| compound | space group | theory | ΔHf [eV/atom] |
|---|---|---|---|
| SnSi5C2 | Pmm2 | PET-OMAD-S (machine-learned potential) | 0.41 |
| C2H6Cl2SSe | P21 | r²SCAN+D3(BJ) | -0.30 |
| marcasite-type IrN2 | - | MACE-MPA-0 (machine-learned potential) | 0.39 |
| Ca4ZnPb2 | R-3m | N12 | -0.29 |